r2SCAN predicts that Li2Hg2PSb in R3m has an atomic volume of 22.0 A^3/atom.

PBEsol predicts that A15 Cr$_{3}$Pt (under 6 GPa pressure) has a calculated E$_{g}$ of 0.00 eV.

MACE-MPA-0 (machine-learned potential) predicts that CoCu$_{2}$Ni in I-4m2 has a frequency of the lowest Γ-point optical mode (negative values denote imaginary frequencies) of 158.5 1/cm.

r2SCAN gives AgAuZnCl4 in I-4 an electron effective mass m* of 0.37 mₑ.

PBEsol predicts that Co$_{2}$Ge$_{2}$La in I4/mmm has a ρ(300 K) of 20.4 uOhm cm.

MACE-MPA-0 (machine-learned potential) predicts that PdAu2Zn in I-4m2 has a formation energy of -0.26 eV per atom.

HSEsol+SOC predicts that Hf$_{3}$PtSe$_{8}$ in P-3m1 has a calculated minimum direct band gap of 1.592 eV.

r2SCAN+D3(BJ) gives ordered Al$_{0.75}$Ga$_{0.25}$P$_{0.5}$As$_{0.5}$ in Amm2 (uniaxial [100] strain of +1.6%) an E$_{strained}$ − E$_{unstrained}$ of 2.173 meV/atom and a σ$_{uniaxial}$ (tensile > 0) of 2.022 GPa.

HSE03 gives ZnSe in Fm-3m an electronic DOS in a window of about ±0.2 eV centered on the Fermi energy of 0.187 states/eV per atom and an average Fermi velocity of 4.146 10⁵ m/s.

HISS gives AgPtTi in I4mm an electronic DOS in a window of about ±0.2 eV centered on the Fermi energy of 0.267 states/eV per atom and an average Fermi velocity of 5.996 10⁵ m/s.

r2SCAN gives GaHf$_{3}$Rh$_{6}$Zn$_{2}$ in Immm a mass per unit volume of 12.36 g/cm³, a nearest-neighbor distance averaged over all atoms of 2.693 Å, an a-axis length of 4.413 Å, a unit-cell parameter b of 6.222 Å, a unit-cell parameter c of 13.24 Å and an average distance d$_{avg}$ from Zn to the 8 nearest atoms of 2.705 Å.

r2SCAN predicts that N$_{3}$ScW in Ama2 has a static dielectric constant κ of 26.8.

HSE06 gives CO$_{3}$Sr in C2/m a mass per unit volume of 3.597 g/cm³, a nearest-neighbor distance averaged over all atoms of 1.523 Å, an a-axis length of 6.977 Å, a unit-cell parameter b of 5.131 Å, a unit-cell parameter c of 8.293 Å and a conventional-cell β of 113.3 degrees. In experiments on CO3Sr (strontianite, Pnma), the density is 3.7 g/cm³ (298 K).

HSE06 gives AlW$_{2}$ in I4/mmm an atomic volume of 15.5 A^3/atom.

r2SCAN+rVV10 gives AgAuSn in F-43m an electronic DOS in a window of about ±0.2 eV centered on the Fermi energy of 0.361 states/eV per atom and an average Fermi velocity of 11.48 10⁵ m/s.

SOGGA11 predicts that CrNi in P4/mmm has an electronic DOS in a window of about ±0.2 eV centered on the Fermi energy of 1.499 states/eV per atom and an average Fermi velocity of 2.338 10⁵ m/s.

r2SCAN predicts that InAlB2N4 in Pm (-0.75% uniaxial strain along [001]) has an a-axis length of 4.756 Å, a unit-cell parameter b of 2.898 Å, a unit-cell parameter c of 5.237 Å, a mass per unit volume of 5.050 g/cm³, a nearest-neighbor distance averaged over all atoms of 1.692 Å and a shortest Al nearest-neighbour distance of 1.893 Å.

LDA predicts that PbZnS2 in Pmn21 (at 1 GPa) has a calculated minimum direct band gap of 0.748 eV.

WC gives AlBa$_{2}$BiO$_{6}$ in Fm-3m (remark: doubtful: it includes the strain energy of another functional's geometry) a formation energy of -2.27 eV per atom.

r2SCAN gives Ga$_{6}$P$_{5}$Sb in P3m1 a mass per unit volume of 4.458 g/cm³, a nearest-neighbor distance averaged over all atoms of 2.385 Å, an a-axis length of 3.921 Å, a unit-cell parameter c of 19.45 Å and a mean distance d$_{avg}$ of the 4 nearest atoms from the Ga site of 2.413 Å.

r2SCAN gives InLaScZn in F-43m an atomic volume of 25.0 A^3/atom.

r2SCAN gives ordered Zr$_{0.5}$Ti$_{0.5}$WN in Amm2 an electronic DOS in a window of about ±0.2 eV centered on the Fermi energy of 0.639 states/eV per atom, a free-carrier plasma energy averaged over all directions of 4.202 eV and a ρ × λ (directional average) of 11.31 10⁻¹⁶ Ω m².

PBEsol gives AgLa2Y in I-4m2 a formation energy of 0.03 eV per atom.

PET-OMat-S (machine-learned potential) gives AuHf$_{3}$Pt$_{2}$ in P4/mmm a C$_{44}$ of 35.61 GPa, a VRH Poisson's ratio of 0.422, a polycrystalline longitudinal sound velocity of 3.481 km s⁻¹, a transverse wave speed c$_{T}$ in a polycrystalline solid of 1.277 km s⁻¹ and a θ$_{D}$ from elastic constants of 162.4 K.